LiOH·2H$_{2}$O in No. 1, ion: Li, by: vacancy, directions: 1 by a learned potential (on structures that it relaxed and DFT didn't) => migration barrier for Li by vacancies, by a learned potential 0.27 eV
Li$_{3}$NbO$_{4}$ (trilithium niobate) in No. 13, ion: Li, by: vacancy, directions: 1 by a learned potential (on structures that it relaxed and DFT didn't) => migration barrier for Li by vacancies, by a learned potential 0.47 eV
Li2Si2O5 in P1, ion: Li, by: vacancy by the learned potential PET-MAD (on structures that it relaxed and DFT didn't) => migration barrier for Li by vacancies, by a learned potential 0.44 eV
Li2ZnO2 in Fdd2, ion: Li, by: vacancy by the learned potential PET-MAD (on structures that it relaxed and DFT didn't) => migration barrier for Li by vacancies, by a learned potential 0.50 eV, migration barrier for Li by vacancies in all three directions, by a learned potential 0.58 eV
Li5MoAs3 in C2/m, ion: Li, by: vacancy by the learned potential PET-MAD (on structures that it relaxed and DFT didn't) => migration barrier for Li by vacancies, by a learned potential 0.43 eV, migration barrier for Li by vacancies in all three directions, by a learned potential 0.53 eV
AgLi$_{2}$AsSe$_{4}$ in No. 121, ion: Li, by: vacancy, directions: 1 by a learned potential (on structures that it relaxed and DFT didn't) => migration barrier for Li by vacancies, by a learned potential 0.44 eV
Li$_{3}$AsSe$_{3}$ in No. 161, ion: Li, by: vacancy, directions: 1 by a learned potential (on structures that it relaxed and DFT didn't) => migration barrier for Li by vacancies, by a learned potential 0.08 eV
Li3Ti4F18 in R-3, ion: Li, by: vacancy by the learned potential PET-OMat (on structures that it relaxed and DFT didn't) => migration barrier for Li by vacancies, by a learned potential 0.81 eV, migration barrier for Li by vacancies in all three directions, by a learned potential 0.91 eV